Calculated properties

## SiH3Br(ads) on the mixed Sc–Si termination of ScSi(010) (unit cell edges c < a < b)
optB88-vdW//rev-vdW-DF2 results
remark: the same calculation in rev-vdW-DF2 missed its lab check on binding energies; some starts fell apart, so it may be short-lived
harmonic free energy of adsorption at 10 Pa (200 °C): -0.59 eV
harmonic free energy of adsorption at 10 Pa (300 °C): -0.34 eV
harmonic free energy of adsorption at 10 Pa (400 °C): -0.10 eV

## AlCl adsorbed on Al/Cu-terminated η2-CuAl(001) (axes b < c < a)
RPBE//rev-vdW-DF2 results
remark: the same calculation in rev-vdW-DF2 missed its lab check on binding energies
harmonic free energy of adsorption at 10 Pa (200 °C): -0.22 eV
harmonic free energy of adsorption at 10 Pa (300 °C): 0.02 eV
harmonic free energy of adsorption at 10 Pa (400 °C): 0.26 eV

## HN(CH3)2/NiAl(100) (Al-terminated)
rev-vdW-DF2 results
remark: this method missed its lab check on binding energies
harmonic free energy of adsorption at 10 Pa (200 °C): -0.10 eV
harmonic free energy of adsorption at 10 Pa (300 °C): 0.15 eV
harmonic free energy of adsorption at 10 Pa (400 °C): 0.41 eV

## Al(EtCp)Cl2 adsorbed on Al/Ru-terminated RuAl(110)
r²SCAN+rVV10//rev-vdW-DF2 results
remark: the same calculation in rev-vdW-DF2 missed its lab check on binding energies; an adsorbate's ring lies on the surface, and has nearly left its metal; the slab's lower magnetic state isn't used
harmonic free energy of adsorption at 10 Pa (200 °C): -2.24 eV
harmonic free energy of adsorption at 10 Pa (300 °C): -1.93 eV
harmonic free energy of adsorption at 10 Pa (400 °C): -1.62 eV

## MoO2Br adsorbate on a Mo/Si-terminated (110) slab of tetragonal MoSi2
r²SCAN+rVV10//rev-vdW-DF2 results
remark: the same calculation in rev-vdW-DF2 missed its lab check on binding energies
harmonic free energy of adsorption at 10 Pa (200 °C): -3.26 eV
harmonic free energy of adsorption at 10 Pa (300 °C): -2.96 eV
harmonic free energy of adsorption at 10 Pa (400 °C): -2.67 eV

## Pt(111) with adsorbed HN(CH3)2
optB88-vdW//rev-vdW-DF2 results
remark: the same calculation in rev-vdW-DF2 missed its lab check on binding energies
harmonic free energy of adsorption at 10 Pa (200 °C): -0.21 eV
harmonic free energy of adsorption at 10 Pa (300 °C): 0.05 eV
harmonic free energy of adsorption at 10 Pa (400 °C): 0.31 eV

## HMe-amd adsorbed on Co/Si-terminated CoSi2(110), HMe-amd: N,N'-dimethylacetamidine
optB88-vdW//rev-vdW-DF2 results
remark: the same calculation in rev-vdW-DF2 missed its lab check on binding energies
harmonic free energy of adsorption at 10 Pa (200 °C): -0.45 eV
harmonic free energy of adsorption at 10 Pa (300 °C): -0.14 eV
harmonic free energy of adsorption at 10 Pa (400 °C): 0.17 eV

## CH2NCCH adsorbed on θ-CuAl2(101) (Al/Cu-terminated)
RPBE//rev-vdW-DF2 results
remark: the same calculation in rev-vdW-DF2 missed its lab check on binding energies
harmonic free energy of adsorption at 10 Pa (200 °C): -0.20 eV
harmonic free energy of adsorption at 10 Pa (300 °C): 0.09 eV
harmonic free energy of adsorption at 10 Pa (400 °C): 0.38 eV

## AlH2Cp adsorbed on Al-terminated Ni2Al3(10-11)
r²SCAN+rVV10//rev-vdW-DF2 results
remark: the same calculation in rev-vdW-DF2 missed its lab check on binding energies; an adsorbate's ring lies on the surface, and has nearly left its metal
harmonic free energy of adsorption at 10 Pa (200 °C): -1.15 eV
harmonic free energy of adsorption at 10 Pa (300 °C): -0.83 eV
harmonic free energy of adsorption at 10 Pa (400 °C): -0.51 eV

## HfF3 on Hf/N-terminated HfN(100)
RPBE//rev-vdW-DF2 results
remark: the same calculation in rev-vdW-DF2 missed its lab check on binding energies
harmonic free energy of adsorption at 10 Pa (200 °C): -1.21 eV
harmonic free energy of adsorption at 10 Pa (300 °C): -0.93 eV
harmonic free energy of adsorption at 10 Pa (400 °C): -0.65 eV